First-principles data

r²SCAN+rVV10 run on CsBiSnCl6 in P312, no. 149, recoil-free γ-ray resonance absorption by tin-119 finished: δ(Sn) relative to CaSnO3 or SnO2 = 4.42 mm/s, QS(Sn) = -0.08 mm/s, Sn-site V_zz = 0.92 ×10²¹ V/m², asymmetry parameter η of the Sn EFG tensor = 0.00
DFT-r2SCAN run on Sr2Pd6BAs in R-3m, no. 166 finished: Fermi-level DOS projected onto Sr 4d orbitals (per eV per Sr atom) = 0.27, Fermi-level DOS projected onto Pd 4d orbitals (per eV per Pd atom) = 0.35, Fermi-level DOS projected onto B 2p orbitals (per eV per B atom) = 0.44, Fermi-level DOS projected onto As 4s orbitals (per eV per As atom) = 0.026, Fermi-level DOS projected onto As 4p orbitals (per eV per As atom) = 0.80
DFT-r2SCAN run on ScHfZrAl in Pmmm, no. 47 finished: modulus of the hafnium nuclear quadrupole coupling e²Qq/h = 475 MHz, position of the highest-frequency peak in the hafnium NQR spectrum = 101 MHz, Zr-site V_zz = -3.57 ×10²¹ V/m², asymmetry parameter η of the Zr EFG tensor = 0.65, modulus of the zirconium nuclear quadrupole coupling e²Qq/h = 15.2 MHz, position of the highest-frequency peak in the zirconium NQR spectrum = 4.26 MHz
r²SCAN+rVV10 run on Cs3ZnBr5 in I4/mcm, no. 140 finished: energy above the ground-state hull = 0.0 meV per atom, atomisation energy per atom = 3.04 eV atom⁻¹, ρ = 4.23 g cm⁻³